Simulation summary

defect chalcopyrite CdAl2Se4 (space group I-4) by r2SCAN+rVV10 => formation energy per atom -0.95 eV/atom
Cd3BeSe4 (space group P-43m), electrons by r2SCAN + spin-orbit coupling => Seebeck coefficient at 600 K and a carrier concentration of 1e+18 cm⁻³ -337 μV K⁻¹, Seebeck coefficient at 600 K and a carrier concentration of 1e+19 cm⁻³ -156 μV K⁻¹, Seebeck coefficient at 600 K and a carrier concentration of 1e+20 cm⁻³ -48 μV K⁻¹